Simulation summary

Formula, System, Functional, Remark, "Core-level O 1s binding energy (from the vacuum level of the adsorbate-free surface, calibrated to one measured line) [eV]", Core-level O 1s binding-energy shift (relative to the substrate's own line) [eV]
"dehydrated a-SiO2 surface carrying free OH groups (1.4 per nm²) alongside strained, exposed Si atoms", "surface O atom (bonded to Si, and to B of the adsorbate; 0.9 Å below the adsorbate-free surface's top heavy atom) beside reacted BCl3 (split into BCl2 (on O) and Cl (on Si)), surface coverage 0.69 nm⁻²", HSE06 ΔSCF on r2SCAN+rVV10 geometries, "its lab check passed, but had no case like this; one small patch, and a learned potential made the glass; the surface is metastable, as it has a lower form; other products may be lower", 538.65, 0.49
amorphous Al2O3 surface at a coverage of 7.2 OH per nm², "surface O atom (bonded to H and 2 Al; donating an H bond to O; 2.5 Å below the adsorbate-free surface's top heavy atom) beside intact adsorbed Hf(OMe)4, surface coverage 0.90 nm⁻²", PBEsol ΔSCF on r2SCAN+rVV10 geometries, "its lab check passed, but had no case like this; one small patch, and a learned potential made the glass; the surface is metastable, as it has a lower form; partly dissociated, with a bond stretched by over 18%; a bond of the surface opens", 537.55, 1.51